Within r²SCAN, ordered Ta0.5Nb0.5S4 [P422, no. 89] is found to have a calculated VBM–CBM gap of 0.0 eV.

Within r²SCAN, CsRbZnH4 [Cmcm, no. 63] is found to have a bulk elastic modulus of 16 GPa.

Co2Ag3Al2 [C2/m, no. 12] (-1.6% biaxial strain in the (001) plane) was studied in r²SCAN, where its first-shell Ag bond distance (max.) equals 3.091 Å and its perpendicular strain ε⊥ along the (001) normal equals 2.741 %.

Within GGA-PBEsol, Fe2Ni9Sn [P4/mmm, no. 123] is found to have an elastic constant C44 of 122.3 GPa, a Poisson's ratio (Hill) of 0.304, a polycrystalline P-wave velocity of 5.968 km/s, a vt (polycrystal) of 3.169 km/s and a Debye temperature (elastic) of 470.8 K.

PbSn4Se5 [C2/m, no. 12] was studied in LDA (remark: doubtful: it includes the strain energy of another functional's geometry), where its formation energy from the elements equals -0.4 eV per atom.

Within AM05, Ti2Se [P63/mmc] is found to have a formation energy from the elements of -0.8 eV per atom.

Within r²SCAN, TiWPd2Si2 [P2_1/m, no. 11] is found to have a formation energy from the elements of -0.5 eV per atom.

delta-AuSn was studied in WC, where its formation energy from the elements equals -0.2 eV per atom. Experimentally, it has a formation enthalpy of -31 kJ/mol (nickel arsenide structure).

Within LDA, Ca2Co3Ag [R-3m, no. 166] is found to have a formation energy from the elements of 0.0 eV per atom.

Within OFR2, TiMoSi6C8 [R3m, no. 160] (at 20 GPa) is found to have a near-Fermi-level density of states (DOS, window half-width ≈ 0.4 eV) of 0.138 states/eV per atom.

Within HSE06+D3(BJ), 1T-Lu2CCl2 [P-3m1, no. 164] is found to have a mean atomic volume of 20 Å^3/atom.

Ti3V2Hf3 [Immm] (at 8 GPa) was studied in GGA-PBEsol, where its calculated VBM–CBM gap equals 0.0 eV.